Simulation summary

gaseous InCl2(hfac)⁺, doublet, cation of: dichloro(hexafluoroacetylacetonato)indium
functional: ωB97X-D3(BJ)
In–Cl distance (center to ligand): 2.239 Å
In–O distance (center to ligand): 2.274 Å
Cl–In–Cl angle: 152 °
smallest ∠(Cl–In–O): 101 °
max. bond angle Cl-In-O: 102 °
O–In–O angle: 78 °